Calculated properties

According to rev-vdW-DF2, Rh(211) with adsorbed CHCCCH2CHC has a closest C(ads)–Rh(surf) contact of 1.92 angstrom and a maximum C-C bond length within the adsorbate of 1.51 angstrom.